formula	system	method	remark	conduction valley energy at k = 0.33·Z (from Γ) relative to the CBM in the undoped host [eV]	change on doping in the energy of the conduction valley at 0.33 of the way from Γ to Z relative to the band edge [eV]
P-4m2 Si₃Ge with 7.5×10²⁰ Cd atoms/cm³ occupying 6.25% of the Ge positions	long-range-ordered alloy, regularly spaced neutral dopants, constrained to the pristine r2SCAN cell, no SO coupling	HSE06 on r2SCAN geometries	not checked against measurements; its carriers are neither clearly free nor bound	0.179	-0.022